DFT results

TM predicts that InN$_4$Sc$_2$Y [Pmmm] has a cell volume per atom of 13 Å^3/atom.
HSE06+D3 gives ZrTiS6 [Pm] a ρ of 3.470 g/cm³, a mean nearest-neighbor separation of 2.275 angstrom, a lattice parameter along the a axis of 5.043 angstrom, a unit-cell parameter b of 3.503 angstrom, a length of lattice vector c of 9.043 angstrom and a ∠(a, c) of the conventional cell of 96.69 °.